Calculated properties

[PBEsol on HSE06 geometries] wurtzite gallium nitride [P6₃mc, hexagonal], calcium–arsenic complex (Ca_Ga–As_N), charge 0, spin 1/2, about C3v symmetry, nucleus: Ga with 4 N at 1.92 to 2.02 Å, 5.06 Å from the atom with the most spin, mean of 3 alike: quadrupole coupling eQVzz/h of ⁶⁹Ga = 15.3 MHz, net spin on the atom (in its Voronoi cell) = 0.002 electrons